First-principles data

compound, space group, case, functional, remark, result, observed
monoclinic scandium aluminate, Cm, "uniaxial strain ∥ [001]: -3.6%, transverse dimensions constant", PBEsol, -, mean electron effective mass 0.71 m_e, -
WV2, Fd-3m, -, vdW-DF-cx, -, density of states within about 0.2 eV of the Fermi level 0.554 states/eV per atom, -
zinc-blende silicon carbide, -, -, GW (G0W0 from PBE), -, computed smallest direct gap 5.571 eV, "smallest direct gap = 6.0 eV (cubic, 300 K)"
tetragonal TaZr2ScO8, I-4, -, MACE-MPA-0 (machine-learned potential), -, volume 12 Å³/atom, -
In2AlSb3, C2221, on the lattice of Ga2AlSb3, r2SCAN, -, bulk modulus 79 GPa, -
VNbO4, P21, -, LDA, -, density of states within about 0.4 eV of the Fermi level 0.505 states/eV per atom; spin polarisation near the Fermi level 74.85 %; largest spin moment on one atom 1.656 μB, -
monoclinic ordered Mg0.5Zn0.5O, Cm, biaxially strained by +0.75% in the (001) plane, PBEsol, without LO-TO splitting, highest zone-center phonon frequency 540 cm-1, -
trigonal Cu3CsS2, P-3m1, uniaxial strain ε = -4.5% along [1-100], PBE+D3+SOC, -, hole mass (harmonic mean over directions) 0.705 m_e, -
tetragonal CoHf4Sb2, I4/mcm, -, PBE, -, formation energy -0.5 eV/atom, -
rhombohedral TiVCN, R3m, uniaxial strain ε = +2.4% along [0001], GFN1-xTB (tight binding), -, "energy relative to the unstrained cell 3.892 meV/atom; uniaxial stress, positive in tension 6.309 GPa", -
tetragonal Zr2PbBaO6, P4/mmm, at a pressure of 3 GPa, PBEsol, -, computed smallest direct gap 3.513 eV, -
CdCl2, R-3m, +1.5% shear strain between [0001] and [1-100], MACE-MPA-0+D3(BJ) (machine-learned potential), without LO-TO splitting, highest zone-center phonon frequency 229 cm-1, -
tetragonal Hf2LaKO6, I-42m, uniaxial strain ε = +1.5% along [001], vdW-DF, -, computed smallest direct gap 3.743 eV, -
GeO, P4/nmm, -, LDA, -, volume 13 Å³/atom, -
trigonal Bi2Mg2Ba, P-3m1, "uniaxial strain ∥ [0001]: +2.4%, transverse dimensions constant", PBE, -, computed band gap 0.6 eV, -
Nb2Pt3Co3, P-4m2, -, MACE-MPA-0 (machine-learned potential), -, shear modulus (Hill average) 114.0 GPa; Young's modulus (Hill average) 297.9 GPa; elastic constant C11 365.7 GPa; elastic constant C12 209.8 GPa; elastic constant C13 193.3 GPa; elastic constant C33 388.3 GPa, -